Computed values

| formula | symmetry | system | functional | result |
|---|---|---|---|---|
| F₅Sr₂ | Ibam | (110) surface | DFT-r2SCAN | workfunction 7.03 eV |
| CsN₂V | Fd-3m | - | DFT-r2SCAN | r2SCAN phonon thermal conductivity in the a direction at 300 K from Boltzmann transport theory 8.24 W m-1 K-1; r2SCAN lattice thermal conductivity κL in the b direction at 300 K from the phonon Boltzmann equation 8.24 W m-1 K-1; lattice thermal conductivity κL in the c direction at 300 K from the phonon BTE with the r2SCAN functional 8.24 W m-1 K-1; phonon MFP at 50% of cumulative κL at 300 K from the Boltzmann transport equation with r2SCAN 5.6 nm; r2SCAN-BTE orientationally averaged lattice thermal conductivity at 300 K in the isotopically pure limit 8.25 W m-1 K-1; four-phonon scattering rate of heat-carrying phonons normalized to their total rate at 300 K (Boltzmann equation, r2SCAN functional) 16.0 % |
| CdFeO₄ | P2/c | - | DFT-r2SCAN | magnetization M 0.00 μB/atom |
| Li2Ga7 | Cm | - | DFT-r2SCAN | modulus of elasticity in shear 45 GPa; Young's modulus E 106 GPa |
| FeCo7 | Im-3m | - | revTPSS | computed bandgap 0.00 eV |
| LiPbP3O9 | P-1 | - | r2SCAN+rVV10 | density 4.32 g/cc; decomposition energy ΔEd (compound minus competing phases) 0 meV per atom; atomization energy per atom 5.25 eV atom⁻¹ |
| As₂CaMn₂ | P-3m1 | - | DFT-r2SCAN | E_form -0.92 eV atom⁻¹ |
| HSbSr₂ | P4/nmm | (001) surface | r2SCAN+rVV10 | surface energy σ 0.53 J/m^2 |
| Al₂CN₂Ti₅ | R-3m | (0001) surface | DFT-r2SCAN | surface energy σ 2.27 J/m^2 |
| L12 FeNi₃ | - | (111) surface | DFT-r2SCAN | surface energy σ 2.26 J/m^2 |
| Ba₂SnTe₃ | Pnma | - | r2SCAN+rVV10 | volume per atom 38.8 Å^3/atom |
| Ag₂BaO₄ | I4₁/a | - | r2SCAN+U | bulk modulus B 97 GPa |
| BiSSbTe₂ | R3m | - | DFT-HSE06 | assured electron density-of-states effective mass (HSE06) 0.44 mₑ; minimum direct CB1–CB2 splitting near the CBM (HSE06, up to 5 eV) 0.71 eV; average in-plane electron effective mass (HSE06) 0.14 mₑ |
| BeCdS₂ | Pna2₁ | - | a thermal average over PBEsol's bands (fitted to HSE06's, with spin-orbit coupling) | hole transport effective mass m*σ from HSE06 bands 1.055 mₑ |
| As₂O₆Sr | P-31m | - | DFT-r2SCAN | density 4.93 g/cc; decomposition energy ΔEd (compound minus competing phases) -93 meV per atom; atomization energy per atom 4.66 eV atom⁻¹ |
| Ca₂Ga₇Pd | P-4m2 | - | Meep, on r2SCAN | 193 nm extinction ratio as a wire-grid polarizer 10.5 dB; optical transmission through the wire-grid polarizer (WGP) at 193 nm 28 % |